DFT results

Rb2NaP (space group P63/mmc), neutral vacancy on the Na sublattice (V_{Na}), 32-atom cell, μi = μi(pure element) by PBEsol => formation energy 1.17 eV
Cd7HgS2Se6 (space group P3m1), neutral Hg-on-S antisite (Hg_{S}) (next to 3 Cd and 1 Hg), 32-atom cell, μi = μi(pure element) by SevenNet-0+D3(BJ) (machine-learned potential) => formation energy 1.98 eV
Cs2PbCl6 (space group P-3), neutral Cl vacancy, 27-atom cell, from the pure elements by r²SCAN => formation energy 1.08 eV
FeAl2 (space group Fd-3m), neutral Al-on-Fe antisite (Al_{Fe}), in the aluminum-rich limit, using a cell of 24 atoms by HSE06 (remark: doubtful: it includes the strain energy of another functional's geometry) => formation energy -0.01 eV
Ca9Sn3O2 (space group P-3m1), neutral vacancy on the Sn sublattice (V_{Sn}) (site 2 of 2), 28-atom cell, μi = μi(pure element) by LDA (remark: doubtful: it includes the strain energy of another functional's geometry) => formation energy 4.06 eV
TaMoCN (space group P-3m1), neutral O in an interstitial position (O_{i}), 32-atom cell, μi = μi(pure element) by PBEsol => formation energy 1.18 eV
KTaO3 (space group C2/m), neutral Li in an interstitial position (Li_{i}), 30-atom cell, μi = μi(pure element) by r²SCAN+rVV10 => formation energy 0.45 eV
HfZr2Pd (space group P4/mmm), neutral interstitial Hf (Hf_{i}), 32-atom cell, μi = μi(pure element) by HSE06 (remark: doubtful: it includes the strain energy of another functional's geometry) => formation energy 3.95 eV
Ti2Hf2MoC5 (space group R-3m), neutral B in an interstitial position (B_{i}), 40-atom cell, μi = μi(pure element) by r²SCAN => formation energy 2.48 eV
Ti6GaSi (space group P-6m2), neutral Ga-on-Ti antisite (Ga_{Ti}) (site 1 of 2), 24-atom cell, μi = μi(pure element) by HSE06 (remark: doubtful: it includes the strain energy of another functional's geometry) => formation energy -0.01 eV
MgY3Zn4 (space group R-3m), neutral Y-on-Mg antisite (Y_{Mg}), 32-atom cell, μi = μi(pure element) by PBEsol => formation energy -0.03 eV
SrPdRhGe2 (space group I-4m2), neutral Ge-on-Pd antisite, 25-atom cell, from the pure elements by PBEsol => formation energy 1.33 eV
Ca2Ni3CuSi2 (space group P3m1), neutral N in an interstitial position (N_{i}), 32-atom cell, μi = μi(pure element) by PBEsol (remark: doubtful) => formation energy -0.11 eV
Pt3NiCuAl7 (space group Amm2), neutral vacancy on the Al sublattice (V_{Al}) (site 4 of 5), 24-atom cell, μi = μi(pure element) by MACE-MPA-0 (machine-learned potential) => formation energy 2.05 eV
Ga2AlAs3 (space group Cc), neutral vacancy on the As sublattice (V_{As}) (site 2 of 3), 48-atom cell, μi = μi(pure element) by r²SCAN+D3(BJ)-ATM (remark: doubtful) => formation energy 3.79 eV
Ti3Ga (space group Pm-3n), neutral Ga vacancy, 32-atom cell, Ga-rich by r²SCAN => formation energy 4.09 eV